C13H13N5O6 (space group P-1)
functional: r2SCAN+rVV10
atomic volume: 9.4 Å3/atom